DFT results

Crystal	Symmetry	Theory	Bulk modulus B0 [GPa]
ordered Sn0.5Si0.5O2	#65	DFT-r2SCAN	260
SnGeS2	Pm	rev-vdW-DF2	28
LaAu4	#139	PET-OMAD-S (machine-learned potential)	106
Ca2Pt3Ag	#166	DFT-PBEsol	128
Ca6SnO8	#225	PET-OMat-S+D3(BJ) (machine-learned potential)	106
CdSb2PbO6	R3	SevenNet-l3i5 (machine-learned potential)	34
Cs5RbAu4I2	C2/m	MACE-MPA-0 (machine-learned potential)	8
W3Ir	#223	SevenNet-0 (machine-learned potential)	342
Ca5Bi2O2	P4/mmm	DFT-PBEsol	55
MgAl2Se4	I-4	PET-MAD-S 1.6 (machine-learned potential)	38
ordered SrMg0.5Cd0.5Al4	#71	DFT-PBEsol	47
Na2PbCl4	#65	DFT-PBEsol	14